Computed values

r2SCAN molecular dynamics predicts that one impact of a neutral 50 eV Ar atom on dimerized Si(100) (2×1) with a single Br chemisorbed on every dimer atom (incident along the surface normal, aim point 0.1 Å from the topmost Si, trajectory 0.77 Å from Br (2.1 Å above the top) and 0.10 Å from a top Si, T = 0 K, depth measured down from the topmost host atom (negative above)) (remark: one trajectory, not a mean) has a kinetic energy of the slab (at 190.8 fs) of 13.93 eV and a kinetic energy of the slab (at 524.9 fs) of 7.50 eV.
r2SCAN molecular dynamics predicts that one impact of a neutral 25 eV He atom on bare Mo(110) (incident along the normal, aimed at a point 0.1 Å from the highest Mo atom, on a line that passes 0.10 Å from Mo at the top and 1.47 Å from Mo 2.1 Å below the top, slab at 0 K, depths below the host's highest atom, negative above it) (remark: one trajectory, not a mean) has a kinetic energy of the slab (at 0.4 fs) of 0.00 eV, a kinetic energy of the slab (at 2.2 fs) of 0.00 eV, a kinetic energy of the slab (at 4.1 fs) of 0.00 eV, a kinetic energy of the slab (at 6 fs) of 0.00 eV, a kinetic energy of the slab (at 8.5 fs) of 1.08 eV and a kinetic energy of the slab (at 9.6 fs) of 2.77 eV.